Computed values

LaNbO4 [Cmmm] was studied in DFT (PBE), where its harmonic mean of the directional hole effective masses equals 1.296 m0.
Within SevenNet-l3i5 (machine-learned potential), SbB<sub>4</sub>As<sub>5</sub> [#160] is found to have a VRH shear modulus G of 28.41 GPa, a Young's modulus E in the Hill approximation of 77.17 GPa, a stiffness matrix element C11 of 150.7 GPa, a stiffness matrix element C12 of 61.62 GPa, a stiffness matrix element C13 of 65.76 GPa and a stiffness matrix element C33 of 129.5 GPa.
Within DFT (r2SCAN), a sheet of W2MoS6 (+4.8% uniaxial strain along a shortest lattice vector) is found to have an IP of 5.91 eV.
Within DFT-LDA, Ag<sub>2</sub>GaAlS<sub>4</sub> [#42] (remark: doubtful: it includes the strain energy of another functional's geometry) is found to have a ΔE vs. I-4 order of 33.91 meV per atom.